amorphous In-Ga oxide (In:Ga = 1:5), Ga atom (neighbours O at 1.93, 1.94, 1.97 and 2.03 Å; H at 1.58 Å; nearest metal Ga at 2.73 Å; 1.58 Å from the defect) at an O vacancy holding two H (charge 0; as two H on metals; the missing O was bonded to 3 Ga; nearest metals Ga at 2.0 Å, Ga at 2.0 Å, Ga at 2.5 Å, Ga at 3.2 Å and Ga at 3.6 Å) | LAK on r²SCAN geometries (remark: such values missed their lab check; a learned potential made the glass; the sign means little, as η is near 1) | quadrupole interaction constant C_Q of the ⁷¹Ga nucleus -29.3 MHz | asymmetry ηQ of the quadrupole coupling tensor 0.96
amorphous InGaZnO4 of low density (5.24 g/cm³), Ga atom (bonded to 5 O; to 4 O without the defect; 2.96 Å from the defect) at interstitial H (charge -1; as a hydroxyl; nearest metals Zn at 2.7 Å, In at 2.7 Å, Ga at 3.0 Å, Ga at 3.1 Å and In at 3.2 Å) | r2SCAN (remark: such values missed their lab check; a learned potential made the glass; metals trap two of the electrons, and in HSE06 such forms are almost never as stable as charge +1; includes a lasting rearrangement of the glass; the sign means little, as η is near 1) | quadrupole interaction constant C_Q of the ⁷¹Ga nucleus 15.9 MHz | asymmetry ηQ of the quadrupole coupling tensor 0.97
amorphous gallium-zinc oxide (5:1 Ga:Zn), Ga atom (bonded to 5 O; 3.12 Å from the defect) at an O vacancy holding one H (charge +1; as H on metal; the missing O was bonded to 3 Ga; nearest metals Ga at 1.8 Å, Ga at 2.0 Å, Ga at 2.0 Å, Zn at 3.2 Å and Ga at 3.4 Å) | r2SCAN (remark: such values missed their lab check; a learned potential made the glass; includes a lasting rearrangement of the glass) | quadrupole interaction constant C_Q of the ⁷¹Ga nucleus 7.5 MHz | asymmetry ηQ of the quadrupole coupling tensor 0.36
non-crystalline Ga2O3, Ga atom (bonded to 5 O at 1.83 to 2.26 Å), defect-free, melt-quenched sample 4 | LAK on r²SCAN geometries (remark: such values missed their lab check; a learned potential made the glass) | quadrupole interaction constant C_Q of the ⁷¹Ga nucleus -17.7 MHz
In-Ga-Zn oxide (amorphous, 1:2:1 metal atomic ratio), Ga atom (bonded to 4 O at 1.83 to 1.87 Å), defect-free, melt-quenched sample 1 | HSE06 on r²SCAN geometries (remark: such values missed their lab check; a learned potential made the glass) | quadrupole interaction constant C_Q of the ⁷¹Ga nucleus 8.4 MHz
In-Ga-Zn oxide (amorphous, 3:2:1 metal atomic ratio), Ga atom (bonded to 4 O; 3.82 Å from the defect) at interstitial H (charge -1; as a hydroxyl; nearest metals Zn at 2.3 Å, In at 2.5 Å, Ga at 2.6 Å, In at 2.8 Å and In at 3.4 Å) | HSE06 on r²SCAN geometries (remark: such values missed their lab check; a learned potential made the glass; it may ionize in a larger cell; metals trap two of the electrons, and in HSE06 such forms are almost never as stable as charge +1) | quadrupole interaction constant C_Q of the ⁷¹Ga nucleus 30.1 MHz
amorphous indium-gallium oxide (1:1 In:Ga), Ga atom (bonded to 6 O; 3.94 Å from the defect) at an O vacancy holding one H (charge +1; as H on metal; the missing O was bonded to 3 In and 1 Ga; nearest metals Ga at 1.9 Å, In at 2.2 Å, In at 2.5 Å, In at 2.8 Å and In at 3.2 Å) | HSE06 on r²SCAN geometries (remark: such values missed their lab check; a learned potential made the glass) | quadrupole interaction constant C_Q of the ⁷¹Ga nucleus -15.6 MHz
amorphous Ga-Zn oxide (Ga:Zn = 1:1), Ga atom (bonded to 4 O at 1.81 to 1.92 Å), defect-free, quenched sample 1 | r²SCAN with semicore states (remark: such values missed their lab check; a learned potential made the glass) | quadrupole interaction constant C_Q of the ⁷¹Ga nucleus -22.3 MHz
In-Ga-Zn oxide (amorphous, 2:1:2 metal atomic ratio), Ga atom (bonded to 4 O at 1.79 to 1.88 Å), defect-free, melt-quenched sample 3 | r2SCAN (remark: such values missed their lab check; a learned potential made the glass) | quadrupole interaction constant C_Q of the ⁷¹Ga nucleus -17.7 MHz | asymmetry ηQ of the quadrupole coupling tensor 0.69
In-Ga-Zn oxide (amorphous, 4:2:3 metal atomic ratio), Ga atom (bonded to 5 O; 3.57 Å from the defect) at an O vacancy (charge +2; the missing O was bonded to 2 In and 1 Ga; nearest metals In at 2.3 Å, In at 2.3 Å, Ga at 2.4 Å, Zn at 2.6 Å and Zn at 3.4 Å) | r2SCAN (remark: such values missed their lab check; a learned potential made the glass) | quadrupole interaction constant C_Q of the ⁷¹Ga nucleus 10.0 MHz | asymmetry ηQ of the quadrupole coupling tensor 0.58
In-Ga-Zn oxide (amorphous, 2:3:1 metal atomic ratio), Ga atom (bonded to 5 O; 2.59 Å from the defect) at interstitial H (charge +1; as a hydroxyl; nearest metals Ga at 2.6 Å, Zn at 2.6 Å, Ga at 2.6 Å, Ga at 2.9 Å and Ga at 3.3 Å) | HSE06 on r²SCAN geometries (remark: such values missed their lab check; a learned potential made the glass) | quadrupole interaction constant C_Q of the ⁷¹Ga nucleus -14.5 MHz
In-Ga-Zn oxide (amorphous, 4:1:1 metal atomic ratio), Ga atom (bonded to 4 O; to 5 O without the defect; 2.79 Å from the defect) at an O vacancy (charge +2; the missing O was bonded to 2 In and 2 Ga; nearest metals Ga at 2.2 Å, In at 2.3 Å, In at 2.5 Å, Ga at 2.8 Å and Zn at 3.3 Å) | HSE06 on r²SCAN geometries (remark: such values missed their lab check; a learned potential made the glass; includes a lasting rearrangement of the glass) | quadrupole interaction constant C_Q of the ⁷¹Ga nucleus 24.0 MHz
In-Ga-Zn oxide (amorphous, 1:4:1 metal atomic ratio), Ga atom (bonded to 4 O at 1.83 to 1.87 Å) (the 2nd highest in coupling of 4 such), defect-free, melt-quenched sample 1 | r2SCAN (remark: such values missed their lab check; a learned potential made the glass) | quadrupole interaction constant C_Q of the ⁷¹Ga nucleus 8.4 MHz | asymmetry ηQ of the quadrupole coupling tensor 0.73
In-Ga-Zn oxide (amorphous, 3:1:2 metal atomic ratio), Ga atom (bonded to 4 O at 1.79 to 1.95 Å), defect-free, melt-quenched sample 4 | r²SCAN with semicore states (remark: such values missed their lab check; a learned potential made the glass) | quadrupole interaction constant C_Q of the ⁷¹Ga nucleus 26.4 MHz
amorphous In-Ga-Zn oxide (In:Ga:Zn = 2:2:1), Ga atom (neighbours O at 1.84, 1.85, 1.86 and 1.89 Å; nearest metal Ga at 2.97 Å; 2.32 Å from the defect) at interstitial H (charge +1; as a hydroxyl; nearest metals Ga at 2.3 Å, Zn at 2.6 Å, Ga at 2.9 Å, In at 3.1 Å and Ga at 3.2 Å) | r2SCAN (remark: such values missed their lab check; a learned potential made the glass; includes a lasting rearrangement of the glass) | quadrupole interaction constant C_Q of the ⁷¹Ga nucleus 14.7 MHz | asymmetry ηQ of the quadrupole coupling tensor 0.13
In-Ga-Zn oxide (amorphous, 1:3:6 metal atomic ratio), Ga atom (bonded to 4 O; 2.91 Å from the defect) at interstitial H (charge +1; as a hydroxyl; nearest metals Ga at 2.3 Å, Zn at 2.5 Å, In at 2.6 Å, In at 2.9 Å and Ga at 2.9 Å) | HSE06 on r²SCAN geometries (remark: such values missed their lab check; a learned potential made the glass) | quadrupole interaction constant C_Q of the ⁷¹Ga nucleus -22.8 MHz
amorphous In-Ga oxide (In:Ga = 3:1), Ga atom (bonded to 4 O at 1.84 to 1.87 Å), defect-free, quenched sample 3 | r2SCAN (remark: such values missed their lab check; a learned potential made the glass) | quadrupole interaction constant C_Q of the ⁷¹Ga nucleus 11.2 MHz | asymmetry ηQ of the quadrupole coupling tensor 0.78
In-Ga-Zn oxide (amorphous, 1:1:2 metal atomic ratio), Ga atom (bonded to 4 O; to 5 O without the defect; 3.37 Å from the defect) at interstitial H (charge +1; as a hydroxyl; nearest metals Zn at 2.3 Å, Zn at 2.6 Å, Zn at 2.6 Å, In at 2.7 Å and In at 2.8 Å) | HSE06 on r²SCAN geometries (remark: such values missed their lab check; a learned potential made the glass) | quadrupole interaction constant C_Q of the ⁷¹Ga nucleus 19.4 MHz
In-Ga-Zn oxide (amorphous, 1:1:4 metal atomic ratio), Ga atom (bonded to 4 O; 3.34 Å from the defect) at interstitial H (charge -1; as H on metal; nearest metals Ga at 1.6 Å, Zn at 2.6 Å, Zn at 2.9 Å, Zn at 3.0 Å and Zn at 3.0 Å) | LAK on r²SCAN geometries (remark: such values missed their lab check; a learned potential made the glass; usually not the lowest form at this charge) | quadrupole interaction constant C_Q of the ⁷¹Ga nucleus -8.8 MHz
amorphous indium-gallium oxide (2:1 In:Ga), Ga atom (neighbours O at 1.83, 1.83, 1.85 and 1.89 Å; nearest metal Ga at 3.06 Å; 2.13 Å from the defect) at an O vacancy (charge +2; the missing O was bonded to 3 In and 1 Ga; nearest metals In at 2.1 Å, Ga at 2.1 Å, In at 2.4 Å, In at 2.7 Å and Ga at 3.1 Å) | HSE06 on r²SCAN geometries (remark: such values missed their lab check; a learned potential made the glass; the sign means little, as η is near 1) | quadrupole interaction constant C_Q of the ⁷¹Ga nucleus -9.4 MHz | asymmetry ηQ of the quadrupole coupling tensor 0.97
In-Ga-Zn oxide (amorphous, 3:1:1 metal atomic ratio), Ga atom (with a share of the trapped electrons; neighbours O at 1.87, 1.91 and 1.92 Å; nearest metal In at 2.66 Å; 1.61 Å from the defect) at an O vacancy (charge 0; the missing O was bonded to 3 In and 1 Ga; nearest metals Ga at 1.6 Å, In at 1.8 Å, In at 2.4 Å, In at 2.7 Å and In at 3.4 Å) | LAK on r²SCAN geometries (remark: such values missed their lab check; a learned potential made the glass) | quadrupole interaction constant C_Q of the ⁷¹Ga nucleus -18.6 MHz | asymmetry ηQ of the quadrupole coupling tensor 0.67